Q: What does r2SCAN give for an O atom (bonded to 2 In and 1 Zn; 3.71 Å from the defect) at an O vacancy (charge +2; the missing O was bonded to 3 In; nearest metals In at 2.1 Å, In at 2.6 Å, In at 3.4 Å, In at 3.5 Å and In at 3.5 Å) in amorphous In-Zn oxide (In:Zn = 2:1) (remark: not checked against measurements; a learned potential made the glass; without the cell's charged background, about 0.2 eV higher per unit of positive charge; with the core hole its sign may differ)?
A: The initial-state O 1s binding-energy shift (relative to its element's mean in the defect-free film) is -0.18 eV and the initial-state O 1s binding-energy shift (relative to the same atom without the defect) is -0.08 eV.

Task: estimate the scalar-relativistic r²SCAN result for the Cl–I pair (neutral atoms, isolated) (lowest-energy electronic state found).
Answer: highest occupied orbital energy (0.6 Å apart) -3.84 eV, highest occupied orbital energy (0.7 Å apart) -3.92 eV, highest occupied orbital energy (0.8 Å apart) -3.77 eV, highest occupied orbital energy (0.9 Å apart) -3.58 eV, highest occupied orbital energy (1 Å apart) -4.40 eV and highest occupied orbital energy (1.1 Å apart) -4.48 eV